ωB97M-V//ωB97X-D3(BJ) run on gas-phase dissociative electron attachment e⁻ + TaCl4(OPh) → TaCl4⁻ + OPh (remark: not checked against measurements; a ground state's spin is unsure) finished: 0 K thermochemical limit for the reaction = 1.24 eV
r2SCAN-D4//ωB97X-D3(BJ) run on gas-phase dissociative ionization e⁻ + WOCl4(NHMe2) → WCl4(NHMe2)⁺ + O + 2 e⁻ (remark: not checked against measurements) finished: 0 K thermochemical limit for the reaction = 13.29 eV